Simulation summary

With DFT (PBEsol), we obtain for LiBa2RuO6 (R-3m) a D(E) averaged from about 0.4 eV below to about 0.4 eV above EF of 0.490 states/eV per atom, a DOS spin polarization near EF of 26.26 % and a maximum site-projected spin moment of 0.471 μ_B.

Calculations on an Ag dopant on a Cd site (AgCd) (next to 1 Se and 3 Te) in Cd2Hg2SeTe3 (Pm) (1 out of 8) with HSE06 hybrid DFT (remark: doubtful: it includes the strain energy of another functional's geometry) yield a substitutional energy of 1.56 eV.

With HLE17, we obtain for a HgGeSe(100) slab (Pmn21) (thickness t = 7.8 Å) an electron affinity of 4.82 eV.

Calculations on the (11-20) surface of Nb3V4Sn2 (P-3m1) (6.7 Å film) with r²SCAN+SOC (remark: doubtful: it includes the strain energy of another functional's geometry) yield a specific surface energy of 2.06 J/m^2.

With r2SCAN meta-GGA, we obtain for Sr2ScBiO6 (R-3) a ΔHf of -2.67 eV/atom.

With DFT-LDA, we obtain for a neutral Se vacancy (site 2 of 2) in Sc6SiAs2Se3 (C2/m) (36-atom cell) a D(E) averaged from about 0.4 eV below to about 0.4 eV above EF of 0.385 states/eV per atom.

With SOGGA, we obtain for Pt2AgGa (P4/mmm) a D(E) averaged from about 0.4 eV below to about 0.4 eV above EF of 0.261 states/eV per atom.

With PET-OMAD-S (machine-learned potential), we obtain for NbAuSe2 (P63/mmc) a mean atomic volume of 20.5 Å³/atom.

With DFT (PBEsol), we obtain for a Zn dopant on a Ga site (ZnGa) (next to 6 Ga, 6 Pd and 1 Pt) in PtPd3Ga4 (R3) (1 out of 16) (remark: doubtful: the k-mesh, or the interpolation on it, may be too coarse) a D(E) averaged from about 0.4 eV below to about 0.4 eV above EF of 0.319 states/eV per atom.

With vdW-DF3-opt2, we obtain for Ge3C4 (Cm) a D(E) averaged from about 0.4 eV below to about 0.4 eV above EF of 0.168 states/eV per atom.

Calculations on the (100) surface of LiBaGaP2 (C2/m) (10.8 Å film) with HSE06 hybrid DFT yield a computed bandgap of 1.21 eV.

With HSE06 hybrid DFT, we obtain for a neutral Ag monovacancy (VAg) (next to 8 Ag, 2 Au and 1 Sn) in Au3Ag7Sn (P3m1) (33-atom supercell) a D(E) averaged from about 0.4 eV below to about 0.4 eV above EF of 0.249 states/eV per atom.

With HISS, we obtain for a La5GaSe4(100) slab (I4/m) (thickness t = 19.2 Å) a work function of 2.48 eV.

Calculations on an As dopant on a S site (AsS) (next to 1 Cu and 3 Sc) in YSc4CuS8 (R3m) (1 out of 16) with HSE06 hybrid DFT (remark: doubtful: it includes the strain energy of another functional's geometry) yield a substitutional energy of 3.04 eV.

Calculations on a Sb dopant on a Te site (SbTe) (site 3 of 5) in a sheet of In2Ga4Te5Se (1 out of 15) with HSE06 hybrid DFT yield a computed largest spacing between adjacent energy levels near the Fermi level of 1.640 eV, a M_tot per cell of 1 μ_B and a maximum site-projected spin moment of 0.278 μ_B.

With HSE06 hybrid DFT, we obtain for a neutral K monovacancy (VK) (6-fold site) in K2AsHF6 (P1) (30-atom supercell) a computed largest spacing between adjacent energy levels near the Fermi level of 3.595 eV, a computed gap between the highest occupied and lowest unoccupied levels of 2.361 eV, a M_tot per cell of 1 μ_B and a maximum site-projected spin moment of 0.209 μ_B.

Calculations on a neutral Li monovacancy (VLi) in Li2HgBr4 (P-42m) (28-atom supercell) with optB88-vdW yield a M_tot per cell of 0.998 μ_B and a maximum site-projected spin moment of 0.193 μ_B.

With r2SCAN meta-GGA, we obtain for the (001) surface of HfTiN (C2/m) (19.4 Å film) a specific surface energy of 1.94 J/m^2.

Calculations on a cubic Cs2NaAlF6(110) slab (Fm-3m) (thickness t = 9.1 Å) with PBEsol+D3 yield an electron affinity of 1.31 eV.

With mBEEF, we obtain for TiAlN2 (P3m1) a D(E) averaged from about 0.4 eV below to about 0.4 eV above EF of 0.422 states/eV per atom.

Calculations on Ca2IrZn6 (P-3m1) with vdW-DF-C09 (remark: doubtful) yield a D(E) averaged from about 0.2 eV below to about 0.2 eV above EF of 0.339 states/eV per atom.

Calculations on a Fe2CoB2(101) slab (P4/mbm) (thickness t = 5.0 Å) with r2SCAN meta-GGA (remark: doubtful) yield a work function of 4.41 eV.

Calculations on P substituting for Se in Rb2ZnGeSe4 (I-42m) (1 in 16) with HSE06 hybrid DFT yield a computed largest spacing between adjacent energy levels near the Fermi level of 1.223 eV, a computed gap between the highest occupied and lowest unoccupied levels of 1.223 eV, a M_tot per cell of 1 μ_B and a maximum site-projected spin moment of 0.449 μ_B.

Calculations on Cu substituting for Ag in Mg4La5Ag (P4/mmm) (1 in 4) with DFT (PBEsol) yield a D(E) averaged from about 0.4 eV below to about 0.4 eV above EF of 1.016 states/eV per atom.

Calculations on a Ta2NbC3(001) slab (Cmcm) (thickness t = 6.7 Å) with DFT-LDA (remark: doubtful: it includes the strain energy of another functional's geometry) yield a specific surface energy of 2.15 J/m^2.

Calculations on a sheet of SnBiSbTe4 (P2/m) (1 layer) with HISS yield an electron affinity of 4.19 eV.

With HSE12s, we obtain for a GaAl2As2Sb(010) slab (Imm2) (thickness t = 6.2 Å) an E_vac − E_VBM of 5.06 eV.

With r²SCAN+D3(BJ)-ATM, we obtain for YRhBC (P4/nmm) a D(E) averaged from about 0.4 eV below to about 0.4 eV above EF of 0.418 states/eV per atom.

Calculations on the (100) surface of BeCdSe2 (Pmn21) (7.8 Å film) with WC yield a computed bandgap of 2.22 eV.

Calculations on a FeCu2Al4(0001) slab (R-3m) (thickness t = 13.2 Å) with MS-B86bl yield a work function of 4.27 eV.

Calculations on Fe substituting for W (next to 4 V and 4 W) in NbVW2 (F-43m) (6.25% Fe) with DFT (PBEsol) yield a D(E) averaged from about 0.4 eV below to about 0.4 eV above EF of 0.780 states/eV per atom.

Calculations on an As dopant on a Te site (AsTe) in Au3NbTe4 (P-43m) (1 out of 16) with HSE06 hybrid DFT yield a computed largest spacing between adjacent energy levels near the Fermi level of 1.418 eV and a computed gap between the highest occupied and lowest unoccupied levels of 0.000 eV.